First-principles data

According to HISS, H interstitial (H_i) near the interface, o-Hf0.5Zr0.5O2(100) on a-SiO2 (within amorphous SiO2, 2.7 Å off interface 2, attached to 1 O in charge state q = +1, to 1 Si and 1 Zr in charge state q = -1) (remark: one site in one model; one charge is only metastable; its depth differs with its charge; the same calculation in HSE06 missed its lab check) has an ε(+1/0) above the valence band of orthorhombic-phase Hf0.5Zr0.5O2 of 7.39 eV. According to HSE06-D3(BJ)//r²SCAN+rVV10, the reaction O-H* + (O)2MoCl3* → (O)3MoCl2* + HCl (later ligand exchange; following O-H* + MoCl5 → O-MoCl4* + HCl and then O-H* + O-MoCl4* → (O)2MoCl3* + HCl; the grafted Mo is bonded to two O and one OH of the surface) on hydroxylated α-Al2O3(0001), with 15.3 bridging OH per nm² (1.37 nm² cell) (remark: not checked against measurements) has a product desorption energy of 0.49 eV. At the LAK level, Pt5InAs (P4/mmm, no. 123) (r2SCAN-relaxed structure) shows an average Fermi velocity of 7.91 ×10⁵ m/s. At the DFT-PBEsol level, the (31-42) twin boundary in hcp Re (remark: the same calculation in r2SCAN missed its lab check; may depend on the cell's size) shows a grain boundary energy of 1.953 J m-2. According to ωB97M-V without VV10//ωB97X-D3(BJ), gaseous TeO2Br (name: bromodioxotellurium) (remark: not checked against measurements) has a static electronic polarizability (α_xx + α_yy + α_zz)/3 of 11.4 Å3. At the ωB97M-V//PBE0-D3(BJ) level, the gas-phase reaction CuCp(PH3) → CuCp + PH3 (remark: this method missed its lab check) shows a BDE at 298 K of 162.7 kJ/mol, a Gibbs free energy change of the reaction at 298 K and 1 bar of 118 kJ/mol, a Gibbs free energy change of the reaction at 500 K and 1 bar of 86 kJ/mol and a Gibbs free energy change of the reaction at 700 K and 1 bar of 54 kJ/mol. According to r²SCAN with semicore states, an O atom (bonded to 2 In and 1 Ga at 1.84 to 2.17 Å) in InGaZnO4 in the amorphous state (melt-quench model no. 4, without defects) (remark: such values missed their lab check; a learned potential made the glass) has a ¹⁷O quadrupolar coupling constant C_Q of 5.39 MHz. According to transition-state theory on rev-vdW-DF2//r²SCAN+rVV10, the reaction N-H* + GeCl4 → N-GeCl3* + HCl on amorphous Si2N2O surface model with NH2, OH and NH groups at respective areal densities of 1.7, 3.4 and 3.4 nm⁻² (surface cell area 1.18 nm², p = 10 Pa) (remark: this method missed its lab check on sticking probabilities; includes a surface proton's move; its edge-sharing tetrahedra may be unusually reactive; one patch of a glass that a learned potential made; the slab has a lower form) has an activation energy for reaction out of the adsorbed state from the Arrhenius equation at 250 °C of 0.64 eV and a log10 of the rate constant from the adsorbed state in s⁻¹ at 250 °C of 6.5. At the r²SCAN + spin-orbit coupling + Boltzmann transport with a constant relaxation time level, CaRhSn2 (Cmcm, no. 63) (r2SCAN cell and atomic positions, with b > c > a) (remark: the same calculation in r2SCAN missed its lab check on Hall coefficients for a constant mean free path; a component's sign depends on the scattering that is assumed) shows an ordinary low-field Hall coefficient R_H for B ∥ a at 295 K (negative for electrons) of 1.97 ×10⁻¹⁰ m³/C, a weak-field ordinary Hall coefficient at 295 K with the magnetic field along the b axis of 5.67 ×10⁻¹⁰ m³/C, an ordinary weak-field Hall coefficient at 295 K with the field along the c axis (negative for electron-like carriers) of 3.65 ×10⁻¹⁰ m³/C and a 295 K ordinary Hall coeff. (low field, avg. over directions, − for electrons, + for holes) of 3.76 ×10⁻¹⁰ m³/C. According to rev-vdW-DF2, the dissociation of adsorbed CH2N into adsorbed CH2 and N on the Al/Ir-terminated IrAl(110) surface (remark: not checked against measurements) has a ΔE_rxn (species adsorbed separately) of 0.85 eV. At the r²SCAN+rVV10 level, the reaction Ru(tmm)(CO)3 → Ru(tmm)(CO)2* + CO* (Ru(tmm)(CO)3 = tricarbonyl(trimethylenemethane)ruthenium) at a full inhibitor layer of bis(dimethylamino)dimethylsilane (bound by SiMe2(NMe2)2 → SiC6H17N2* + ½ H2; 1.9 per nm²) on clean Ru(0001) (lateral cell area: 1.57 nm²) (remark: not checked against measurements; the inhibitors move aside, over an unknown barrier; the top may be a constrained point on the way into the layer) shows an apparent activation energy relative to the separated reactants of 0.68 eV and a shift of the transition-state energy by the inhibitor, inhibited less uninhibited surface, each at its best site of 4.62 eV. At the scalar-relativistic MP2 level, a single gas-phase pair of neutral N and Al atoms (lowest-lying state found, measured from the free-atom dissociation limit) (remark: not checked against measurements) shows a pair potential V(r) at r = 0.07 Å of 11771.9 eV, a pair potential V(r) at r = 0.1 Å of 6983.6 eV, a pair potential V(r) at r = 0.125 Å of 4903.8 eV, a pair potential V(r) at r = 0.15 Å of 3622.0 eV, a pair potential V(r) at r = 0.2 Å of 2195.8 eV and a pair potential V(r) at r = 0.25 Å of 1442.8 eV.